Computed values

formula & symmetry & case & method & remark & result \\
\hline
KMnCl3 & I4/mcm & O substituting for Cl (2-fold site), 1 in 24 & HSE & - & substitutional energy 1.7 eV \\
Ca3Ni4Cu4 & I-42m & Cu-site Fe, 1 in 12 & GGA-PBEsol & - & substitutional energy 0.9 eV \\
ScTiIrNi & F-43m & - & rMS-RPBEl & doubtful: it includes the strain energy of another functional's geometry & formation energy -0.7 eV per atom \\
zeta-Fe2N-type tungsten semicarbide & - & C-site P, 1 in 8 & DFT-LDA & - & average DOS within approximately ±0.4 eV of the Fermi level 0.517 states/eV per atom \\
InBiO2 & - & (10-10) film, about 9 Å thick (on the ordered crystal's own axes), with Sb for the outermost Bi & HSE & doubtful & vacuum work function 4.3 eV \\
YBiO2I2 & - & sheet & WC & doubtful & ionization potential (IP) 6.1 eV \\
CdInAsS & R3m & - & r2SCAN+SOC & doubtful: it includes the strain energy of another functional's geometry & formation energy -0.6 eV per atom \\
Hf2AlN(11-20) slab & R-3m & 9.5 Å film & r²SCAN & - & surface formation energy 2.0 J/m^2 \\
Ta5Nb5W2 & C2/m & - & MS-PBEl & - & average DOS within approximately ±0.4 eV of the Fermi level 1.128 states/eV per atom \\
BeCdSe2 & Pmn21 & - & GGA-PBEsol & doubtful & hole effective mass m_h* harmonically averaged over directions 0.714 mₑ \\
HfWN & P3m1 & (11-20) surface, 6.2 Å film & HSE12s+SOC & - & vacuum work function 3.2 eV \\
Sc2AlInN4 & Pm & - & GAM & - & atomic volume 14 A^3/atom \\
Cd2MgZnSTe3 & Cm & - & BEEF-vdW & doubtful: it includes the strain energy of another functional's geometry & formation energy -0.6 eV per atom \\
Zr2AgIn & P4/mmm & neutral Zr vacancy, 32-atom cell & r²SCAN & - & average outward movement of the atoms coordinating the defect site -0.042 angstrom; largest host-atom relaxation distance 0.061 angstrom \\
Sc6Ru5Ge & Immm & - & HSE & - & calculated band-gap energy 0.0 eV \\
W7Mo5 & Cmmm & neutral W monovacancy (site 1 of 3), 24-atom cell, Mo-rich & r2SCAN+SOC & doubtful: it includes the strain energy of another functional's geometry & E_f 3.6 eV \\